First-principles data

compound, space group, system, theory, remark, result
Co4Pd2PtMn2, C2/m, -, SevenNet-l3i5 (machine-learned potential), -, enthalpy of formation -0.02 eV per atom
Ta8Nb2C7S, C2/m, middle pair, DFT-HSE06, doubtful: it includes the strain energy of another functional's geometry, pair binding energy (negative = bound) 0.128 eV